Q: What does SevenNet-0+D3(BJ) (machine-learned potential) give for Janus SnSSe (space group P3m1, no. 156) (-2.4% biaxial strain in the (0001) plane)?
A: The volume is 22.8 Å³ per atom.